With hybrid DFT (HSE06), we obtain for Fe_i (intralayer) in free-standing monolayer 2H-WS2 (remark: the same atoms are lower as another defect; not checked against measurements) a binding energy of the free neutral atom to the sheet (positive if bound) of -3.30 eV.
With optB88-vdW//r2SCAN+rVV10, we obtain for an inhibitor layer of (dimethylamino)trimethylsilane (bound by SiMe3(NMe2) + H* → SiC3H9* + C2H7N) on Cu2O(100) with 5.6 bridging OH per nm² (a model of copper's native oxide) (1.43 nm² cell) (remark: r2SCAN+rVV10 missed its lab check on layers' densities and losses) a reaction energy per added molecule (from 0 to 0.7 per nm²) of -1.04 eV, a reaction energy per added molecule (from 0.7 to 1.4 per nm²) of -1.09 eV, a reaction energy per added molecule (from 1.4 to 2.1 per nm²) of -0.93 eV, a reaction energy per added molecule (from 2.1 to 2.8 per nm²) of -0.87 eV and a reaction energy per added molecule (from 2.8 to 3.5 per nm²) of 1.07 eV.
With HSE06 + one-dimensional multiphonon theory, we obtain for the V_C-V_Si complex in 4H-SiC [P63mc] (Si_h–C_k site pair, total magnetization 1 μ_B (q = +1) and 2 μ_B (q = 0)) (remark: the spin is unsure; may be a broken-symmetry spin state; other routes probably dominate; such values missed their lab check badly, and real capture can be far faster) a direct multiphonon capture cross-section at 300 K (hole capture at charge 0) of 1.9e-18 cm², a direct multiphonon capture cross-section at 150 K (hole capture at charge 0) of 1.7e-18 cm², a direct multiphonon capture cross-section at 450 K (hole capture at charge 0) of 2.9e-18 cm², a direct multiphonon capture coefficient at 300 K (hole capture at charge 0) of 1.7e-11 cm³/s and an activation energy of the capture cross-section near 300 K (hole capture at charge 0) of 0.02 eV.
With ωB97X-D3(BJ), we obtain for gaseous Ru(OSiH2OSiH2OSiH2OSiH2CH2CH3)Cp(CO)2 a dipole moment of 6.74 D.